DFT results

| compound | case | method | remark | passivation reaction energy (negative if exothermic) exchanging atoms with hcp Mg and α-Ga (Fermi level at mid-gap of GaN) [eV] |
|---|---|---|---|---|
| Mg_Ga substituent at a Ga dangling-bond site with three N back-bonds near the Si3N4/polar-GaN interfaces | 0.6 Å into the GaN from interface 1, the Ga face, (0001), of GaN against Si3N4 | HISS | one site in one model; a hybrid's energy for a metal is a doubtful reference; not checked against measurements | -0.68 |